First-principles data

Task: estimate the HSE result for Zr3O3N2 in Cm.
Answer: calculated energy band gap 4.02 eV

Task: estimate the HSE result for NaCr2Se4 in P2/m.
Answer: calculated energy band gap 0.00 eV